Calculated properties

tetragonal barium strontium titanium oxide Ba₂SrTi₂O₇ (space group I4/mmm, #139)
functional: HSE06
heat of formation: -3.16 eV atom⁻¹

HfCrAl6 (space group P4/mmm)
functional: r2SCAN
heat of formation: -0.30 eV atom⁻¹

monoclinic zirconium tantalum carbide Zr₄Ta₂C₅ (space group C2/m, #12)
functional: r2SCAN
heat of formation: -0.92 eV atom⁻¹

Sr4Bi6O19 (space group I23)
functional: r²SCANh
heat of formation: -1.55 eV atom⁻¹